Computed values

## one Co atom on free-standing monolayer 1H-WS2 with a vacancy of one W and three of its S neighbours (cut from the upper face)
HSE06+rVV10 on r2SCAN+rVV10 geometries results
remark: the same calculation in r2SCAN+rVV10 missed its lab check
binding energy at the most stable site, relative to the free atom (positive = bound): 4.33 eV
saddle-point energy for permeation relative to the free atom: -4.24 eV
relative energy of the deepest site (zero: adatom on pristine sheet): -3.20 eV
energy at the top of the pass-through path measured from the adatom state on the pristine monolayer: -3.11 eV

## β-Si3N4(0001) with 6.0 OH and 6.0 NH per nm², reaction O-H* + Hf(NMe2)4 → O-Hf(NMe2)3* + HNMe2 (Hf(NMe2)4 = tetrakis(dimethylamido)hafnium) at a full inhibitor layer of bis(dimethylamino)dimethylsilane (bound by SiMe2(NMe2)2 + H* → SiC4H12N* + C2H7N; 2.0 per nm²), 1.50 nm² cell, gas at 10 Pa
transition-state theory on ωB97M-V//r2SCAN+rVV10 results
remark: not checked against measurements; a higher saddle may lie on the way; from a constrained structure, not a true saddle; the slab has a lower form; with estimated vibrations
Arrhenius activation energy of the surface reaction starting from the adsorbed state at 250 °C: 2.18 eV
log10 of the rate constant from the adsorbed state in s⁻¹ at 250 °C: -8.7
lg of the reactive collision probability at the surface at 250 °C: -22.7

## monoclinic HfO2, V_O-W_Hf, ground-state structure at each charge state q
DD-r2SCAN results
remark: not checked against measurements
Ω_rel for q = -1 with E_F at the valence-band maximum: 1.4 Å^3
defect relaxation volume in charge state -1 at E_F = E_CBM: 0.1 Å^3

## (111) face of bare silver, ordered monolayer of the thiol C18H38S (R-SH → RS* + ½ H2, R = octadecyl)
r2SCAN+rVV10 on rev-vdW-DF2 geometries results
remark: this kind of calculation missed its lab check; without the metal adatoms that real thiolates bind
surface coverage that minimizes the energy per molecule (out of 3.97, 4.63 and 5.56): 3.97 molecules/nm²

## gas-phase reaction GaBr3 + H2S → GaBr2(SH) + HBr
transition-state theory on r2SCAN-D4//PBE0-D3(BJ) results
remark: not checked against measurements; the saddle lies below the separated products; the barrier from the reactants' complex may be much higher
log10 of the effective first-order rate constant in s⁻¹ for 100 Pa of coreactant at 200 °C: 1.7
log10 of the effective first-order rate constant in s⁻¹ for 100 Pa of coreactant at 300 °C: 1.8
log10 of the effective first-order rate constant in s⁻¹ for 100 Pa of coreactant at 400 °C: 2.0

## amorphous In-Ga-Zn oxide (In:Ga:Zn = 4:1:1), In atom (bonded to 6 O at 2.11 to 2.24 Å), defect-free, quenched sample 1
r2SCAN results
remark: such values missed their lab check, which had only other elements; a learned potential made the glass
¹¹⁵In quadrupolar coupling constant C_Q: 126 MHz
EFG asymmetry parameter η: 0.34

## F-covered bixbyite In2O3(111) with 3.4 F atoms per nm², ligand transfer F* + SiCl2(CH3)2 → Cl* + SiFCl(CH3)2, which hands Cl to a top In atom (originally bonded to 3 O and 3 F), 1.78 nm² supercell
rev-vdW-DF2//r2SCAN+rVV10 results
remark: r2SCAN+rVV10 missed its lab check on barriers
activation energy E_a, referenced to the adsorbed state: 0.84 eV
transition-state energy vs. reactants at infinite separation: 0.48 eV
reverse reaction barrier with the products still adsorbed: 1.60 eV
overall activation energy with desorption included, taken as the largest climb from any state to a later one: 0.84 eV

## a-Ta2O5 with an OH site density of 4.7 sites/nm², reaction MoF6 → MoF5* + F* (with one of the surface's O pulled off it and onto the Mo in the product's settled form), 1.27 nm² slab cell, gas phase at 10 Pa
transition-state theory on ωB97M-V//r2SCAN+rVV10 results
remark: r2SCAN+rVV10 missed its lab check on sticking probabilities; includes a surface proton's move; one patch of a glass that a learned potential made; the product can fall back, so it assumes a further step that takes 1 s; the slab has a lower form; with estimated vibrations
log10 of net reaction events per site per second at 150 °C, disregarding competing reactions: 4.2
log10 of net reaction events per site per second at 250 °C, disregarding competing reactions: 4.2
log10 of net reaction events per site per second at 350 °C, disregarding competing reactions: 2.3
log10 of net reaction events per site per second at 450 °C, disregarding competing reactions: 0.1

## GdAlO3 with the ilmenite structure, unstressed
r2SCAN+rVV10 results
remark: not checked against measurements; the ilmenite-type cell's phonons weren't tested
excess energy over the perovskite form: 1170.4 meV per formula unit

## the gas-phase dissociative ionization e⁻ + HOI → IO + H⁺ + 2 e⁻
PBE0-D3(BJ)//ωB97X-D3(BJ) results
remark: not checked against measurements
thermochemical onset at 0 K: 17.60 eV

## the reaction BCl3* → BCl2* + Cl* on Co(0001)
harmonic transition-state theory on optB88-vdW//rev-vdW-DF2 results
remark: the same calculation in rev-vdW-DF2 missed its lab check on barriers
log10(k_f/s⁻¹) at 200 °C: 12.1
log10(k_f/s⁻¹) at 300 °C: 12.2
log10(k_f/s⁻¹) at 400 °C: 12.3
log10 of the reverse reaction rate per site in s⁻¹ at unit coverages and 300 °C: 7.1
log10 of the fraction of gas-phase collisions with the surface that lead to reaction at 300 °C: 0.0

## bare ruthenium(0001), reaction Et2S2 → C2H5S* + C2H5S* (Et2S2 = diethyl disulfide), 1.01 nm² slab cell, gas phase at 10 Pa
transition-state theory on r2SCAN+rVV10 results
remark: this method missed its lab check on sticking probabilities; an upper limit; no saddle was found
log10 of net reaction events per site per second at 150 °C, disregarding competing reactions: 4.4
log10 of net reaction events per site per second at 250 °C, disregarding competing reactions: 4.3
log10 of net reaction events per site per second at 350 °C, disregarding competing reactions: 4.3
log10 of net reaction events per site per second at 450 °C, disregarding competing reactions: 4.2

## shorted metal-ferroelectric-metal structure of Pca2_1 ZrO2(001) with Zr(0001) as top and bottom electrodes, 8 cation monolayers, misfit taken up by straining the hcp Zr, atomically abrupt interfaces, no domain walls, polarization referred to the cubic fluorite structure
RPBE on r2SCAN+rVV10 geometries results
remark: the same calculation in r2SCAN+rVV10 missed its lab check; the electrode is strained by up to 6.2%; an electrode reconstructed; includes any change in the interface's bonding
change in the interfacial barrier E_C − E_F on ferroelectric switching (P away from minus toward the electrode): -0.19 eV

## surface V_Al on Ru2Al3(101) (Os2Al3 prototype, Al termination), most stable termination, unreconstructed
PBEsol results
remark: the same calculation in r2SCAN missed its lab check on pure metals' adatoms; this ideal face wouldn't be stable in equilibrium; uses lower magnetic states in which it wasn't relaxed
migration energy barrier in the [010] direction: 1.09 eV
diffusion activation energy Q = E_f + E_m along [010], stoichiometric crystal at 300 °C: 2.11 eV
E_m (⊥ [010]): 1.74 eV
activation energy Q for diffusion transverse to [010], formation plus migration, at exact stoichiometry and 300 °C: 2.76 eV

## hydroxylated (101) face of α-cristobalite (SiO2) bearing 4.9 Q³ silanols per nm², etch step (*O)3SiBr + HF(g) + H2O(g) → (*O)2SiBrF + *OH + H2O(g) (HF breaking the Si-O back bond, with H2O as the proton's relay), cell area 1.63 nm²
transition-state theory on HSE06-D3(BJ)//r2SCAN+rVV10 with a CCSD(T) cluster correction results
remark: r2SCAN+rVV10 missed its lab check on barriers; the products lie above the transition state
log base 10 of the per-second reaction rate constant of the adsorbed species at 25 °C: -14.6
log base 10 of the per-second reaction rate constant of the adsorbed species at 250 °C: -3.1
log base 10 of the per-second reaction rate constant of the adsorbed species at 600 °C: 3.0

## PbSe (Fm-3m), slip by 1/6[-1-12] on (111)
HSE06 on r2SCAN geometries results
remark: not checked against measurements; the crystal is soft or unstable, so it depends on the cell's height
unstable stacking energy, atoms relaxed only perpendicular to the fault plane: 291 mJ/m²
generalized stacking fault energy (GSFE) at the end of the slip path, relaxed only normal to the fault plane: 277 mJ/m²

## p(2×2) asymmetric-dimer reconstruction of clean Si(100), C atom (in C6H16NSi; bonded to H, 2 C and N; one of 2 alike) of reacted SiH3(NiPr2) (split into C6H16NSi (on Si) and H (on Si)), surface coverage 0.85 nm⁻²
HSE06 ΔSCF on r2SCAN+rVV10 geometries results
remark: its lab check passed, but had no case like this; other products may be lower
C 1s XPS peak position on a binding-energy scale zeroed at the adsorbate-free surface's vacuum level and calibrated with one measured line: 291.41 eV

## monoclinic ZrO2, As_O, ground-state structure at each charge state q
HSE06 results
remark: not checked against measurements
Ω_rel for q = -1 with E_F at the valence-band maximum: 6.6 Å^3
defect relaxation volume in charge state -1 at E_F = E_CBM: 7.1 Å^3
∂E^f/∂ε_biax, (001) plane, tensile ε > 0, q = -1, E_F = VBM: -401 meV/%
formation energy strain slope, uniaxial tension ∥ [100], q = -1, E_F − E_VBM = 0: -53 meV/%

## diamond(111), with one H on each top C atom, band of the antisymmetric Mo-O stretch of O bonded to Mo (one mode per cell) at the reacting site after the step C-H* + MoO2Cl2 → C-MoO2Cl* + HCl, 0.9 nm² cell
PBEsol results
remark: not checked against measurements; the product may have lower forms
infrared band strength per cell for out-of-plane polarisation: 0.0 km/mol

## amorphous InGaZnO4 of low density (4.75 g/cm³), O atom (of a hydroxyl; neighbours Zn at 2.11 Å (which has 4 O), In at 2.24 Å (5 O), Zn at 2.25 Å (4 O); H at 0.975 Å; 0.98 Å from the defect) at interstitial H (charge +1; as a hydroxyl; nearest metals Zn at 2.4 Å, Zn at 2.4 Å, Ga at 2.7 Å, In at 2.9 Å and Zn at 3.4 Å)
r2SCAN ΔSCF results
remark: a learned potential made the glass; without the cell's charged background, about 0.2 eV higher per unit of positive charge
O 1s core-level shift (CLS) from the mean O binding energy in the pristine film: 1.39 eV

## Hf3P2 (Pnma), r2SCAN structure, axes b < c < a
r2SCAN results
ballistic-limit conductance per cross-sectional area, current crossing the (111) plane: 0.248 ×10¹⁵ S/m²

## Au3 Cd1 (Pm-3m), crystal structure from r2SCAN
r2SCAN with spin–orbit coupling results
resistivity–mean free path product, constant-λ approximation: 9.06 ×10⁻¹⁶ Ω m²

## ScAuGe (P63mc), r2SCAN structure
HSE06 + Boltzmann transport with a constant mean free path results
remark: the same calculation in r2SCAN missed its lab check; its Fermi surface is small, so slight doping could change this greatly; a component's sign depends on the scattering that is assumed
ordinary low-field Hall coefficient R_H for B ∥ a at 295 K (negative for electrons): -71.8 ×10⁻¹⁰ m³/C
weak-field ordinary Hall constant at 295 K for a c-axis field (positive if hole-like): 109 ×10⁻¹⁰ m³/C
direction-averaged ordinary low-field Hall coefficient R_H at 295 K (negative for electrons): -11.6 ×10⁻¹⁰ m³/C

## C1 Rh3 Y1 (Pm-3m), crystal structure from r2SCAN
r2SCAN + Boltzmann transport with a constant mean free path results
remark: this method missed its lab check; the mean Hall coefficient's sign depends on the scattering that is assumed; the bands' parts of the mean Hall coefficient nearly cancel, so unequal scattering could change even its sign
weak-field ordinary Hall coefficient at 295 K: -10.6 ×10⁻¹⁰ m³/C

## non-crystalline In–Ga–Zn oxide with [In]:[Ga]:[Zn] = 3:1:1, O atom (bonded to 3 In; 3.95 Å from the defect) at interstitial H (charge +1; as a hydroxyl; nearest metals In at 2.4 Å, In at 2.5 Å, In at 2.6 Å, Ga at 3.1 Å and In at 3.1 Å)
HSE06 on r2SCAN geometries results
remark: such values missed their lab check; a learned potential made the glass
electric quadrupole coupling constant C_Q of the O-17 nucleus: 4.64 MHz

## wurtzite AlN with Sc on 25% of the cation sites, with the dopants filling adjacent basal planes in turn, stress-free, Al36Sc12N48 cell
r2SCAN+rVV10 results
remark: this method missed its lab check
optical dielectric constant normal to the c-axis: 4.92
ion-clamped dielectric constant parallel to c: 4.88

## clean (111) surface of copper, C atom (bonded to H, N and 2 C; one of 2 alike) of intact adsorbed SiH3(NiPr2), surface coverage 1.14 nm⁻²
r2SCAN ΔSCF on r2SCAN+rVV10 geometries results
remark: not checked against measurements; at best metastable, as a reacted form is lower
initial-state part of the C 1s shift (relative to C bonded to H, N and 2 C in gaseous SiH3(NiPr2), after adding the adsorbate-free surface's work function): 1.06 eV

## Al1 Mo3 (Pm-3n), (111) surface, outer planes as cut: Mo3/Al/Mo3/Al at depths of 0.0/0.7/1.4/2.1 Å
optB88-vdW//rev-vdW-DF2 results
remark: not checked against measurements
surface energy σ (at mid-range chemical potentials): 3.4 J/m2

## gas-phase reaction Be(OtBu)2 → Be(OtBu) + OtBu
a collision-limit estimate on ωB97M(2)//PBE0-D3(BJ) results
remark: not checked against measurements
log10 of the upper-bound first-order rate constant (s⁻¹) in the high-pressure limit at 200 °C: -37.8
log10 of the upper-bound first-order rate constant (s⁻¹) in the high-pressure limit at 300 °C: -27.9
log10 of the upper-bound first-order rate constant (s⁻¹) in the high-pressure limit at 400 °C: -20.9

## amorphous form of Ga2O3, O atom (neighbours Ga at 1.82 Å (which has 4 O), Ga at 1.89 Å (4 O), Ga at 2.11 Å (5 O); 2.31 Å from the defect) at an O vacancy (charge +2; the missing O was bonded to 4 Ga; nearest metals Ga at 2.1 Å, Ga at 2.2 Å, Ga at 2.3 Å, Ga at 2.4 Å and Ga at 3.3 Å), broadening of 1 eV, energy axis shifted so the ZnO peak matches experiment
LAK with a full core hole on r2SCAN geometries results
remark: such values missed their lab check; a learned potential made the glass
onset energy of the oxygen K-edge NEXAFS spectrum at the 0.25 Mb level: 532.53 eV
center of mass of the O K-edge XAS spectrum between 528 and 548 eV: 538.42 eV
position of the 1st of 3 absorption peaks at the O K edge: 534.3 eV
O K-edge XAS peak position (peak 2 of 3): 538.5 eV
energy of the 3rd of 3 peaks in the O K-edge XAS spectrum: 545.2 eV

## a-TiO2 with an OH site density of 4.1 sites/nm², reaction O-[C6H11]* + Hf(NMe2)4 → O-Hf(NMe2)3* + [C6H11]NMe2 (Hf(NMe2)4 = tetrakis(dimethylamido)hafnium) at a full inhibitor layer of 3-hexyne (bound by hexyne + H* → C6H11*; 2.7 per nm²), less one molecule per cell,, surface cell area 1.46 nm²
optB88-vdW//r2SCAN+rVV10 results
remark: not checked against measurements; one patch of a glass that a learned potential made
E_TS − E(separated reactants): -0.58 eV
activation energy E_a referenced to the adsorbed state: 0.55 eV
E(adsorbed products) − E(separated reactants): -2.39 eV
reaction energy from the separated reactants to the separated products: -1.43 eV

## wurtzite ZnO (P63mc), N on O's site next to N on O's site, charge -1, spin 1/2, about Cs symmetry, nucleus: Zn with 1 N at 1.94 Å and 3 O at 1.99 to 2.02 Å, 1.94 Å from the atom with the most spin, mean of 2 alike
r2SCAN on HSE06 geometries results
⁶⁷Zn electric quadrupole coupling e²qQ/h: -15.6 MHz
∫(ρ↑ − ρ↓) dV over the atom's Voronoi cell: 0.023 electrons